DFT results

r2SCAN+rVV10 run on Sm6NiBr10 (P-1) finished: energy of formation = -1.81 eV/atom
r2SCAN+U run on K2MgV3F12 (C2/m) finished: energy of formation = -3.26 eV/atom
DFT-r2SCAN run on Sr2MgSn8 (P4/mmm) finished: energy of formation = -0.24 eV/atom
r2SCAN+rVV10 run on C26H16N8O2 (P-1) finished: energy of formation = 0.05 eV/atom
DFT-r2SCAN run on Ti2Rh9Ir (P4/mmm) finished: energy of formation = -0.45 eV/atom
r2SCAN+rVV10 run on Y2BrCl2 (C2/m) finished: energy of formation = -2.09 eV/atom
DFT-r2SCAN run on WMo4 (C2/m) finished: energy of formation = 0.00 eV/atom
DFT-r2SCAN run on Na5VO5 (Pbcm) finished: energy of formation = -2.08 eV/atom
DFT-r2SCAN run on Sc5RuAl2 (Pbam) finished: energy of formation = -0.42 eV/atom
DFT-r2SCAN run on FeCu2Al3 (Cmmm) finished: energy of formation = -0.24 eV/atom
r2SCAN+U run on Ba3Al2PuO8 (P-3m1) finished: energy of formation = -3.28 eV/atom
DFT-r2SCAN run on Ti4Ir2In5 (P2/m) finished: energy of formation = -0.49 eV/atom